First-principles data

crystal  functional  remark  result
TiAl(110) (P4/mmm)/LaBr3(10-11) (P6_3/m) stack  r2SCAN+rVV10  this method failed a lab check: work of separation  work of interfacial separation 0.60 J/m²
Pbcn W2C(101) on Pmn21 Cu3AsS4(010)  r2SCAN+rVV10  -  minimum interfacial distance 2.06 Å; interface dipole -0.88 eV
CoSn2(101) (I4/mcm)/Ta2Ni(101) (I4/mcm) stack  r2SCAN+rVV10  -  work of interfacial separation 3.66 J/m²; minimum interfacial distance 2.42 Å; Φ(CoSn2) − Φ(Ta2Ni) -0.10 eV
crystalline VZrC2 on amorphous HfO2 with 4.5 O/nm² between them  DFT (r2SCAN)  a learned potential made the glass; this method failed its lab check  gate electrode EWF 3.692 eV
Sn(100) on Ta2O5(111) (B-type pentoxide structure)  r2SCAN+rVV10  -  metal–substrate distance 2.17 Å
Cm ScAl3N4(010) [wurtzite (11-20)] on I-42d CuAlS2(101)  r2SCAN+rVV10  -  work of interfacial separation 1.28 J/m²; minimum interfacial distance 1.83 Å; interface dipole -1.14 eV
P4/mmm TiAl(110) on P-3m1 SrZn2P2(10-11)  r2SCAN+rVV10 with HSE06 band edges  this method failed a lab check: a barrier's change between two metals on one substrate  n-type Schottky barrier 0.51 eV; p-type Schottky barrier 0.94 eV
Ba2In2O5(100) (Ima2)/BaTiO3(010) (Amm2) stack  r2SCAN+rVV10  -  work of interfacial separation 1.86 J/m²; minimum interfacial distance 1.93 Å; interface dipole 0.53 eV